First-principles data

orthorhombic ScWB4 (Immm)
functional: r²SCAN
unscreened plasma energy of free electrons: 6.08 eV
least unscreened plasma energy over polarisations: 5.02 eV
lowest plasmon: 23.65 eV
sunlight absorbed by an opaque piece: 40 %
daylight through a 10 nm film: 24 %
width of hyperbolic range: 0.00 eV

hexagonal In3Ga3Sn (P6_3/m)
functional: r²SCAN
unscreened plasma energy of free electrons: 8.17 eV
least unscreened plasma energy over polarisations: 7.65 eV
lowest plasmon: 12.22 eV
plasmonic quality −ε1/ε2 at 633 nm: 2.9
sunlight absorbed by an opaque piece: 9 %
daylight through a 10 nm film: 12 %

C14 Laves phase Na2Ba (P6_3/mmc)
functional: r²SCAN
unscreened plasma energy of free electrons: 2.24 eV
least unscreened plasma energy over polarisations: 1.90 eV
lowest plasmon: 6.23 eV
plasmonic quality −ε1/ε2 at 633 nm: 2.0
sunlight absorbed by an opaque piece: 27 %
daylight through a 10 nm film: 64 %

cubic NbVCrMn (F-43m)
functional: r²SCAN
unscreened plasma energy of free electrons: 5.07 eV
lowest plasmon: 10.49 eV
sunlight absorbed by an opaque piece: 40 %
daylight through a 10 nm film: 15 %
mean interband ε2 from 800 to 2500 nm: 32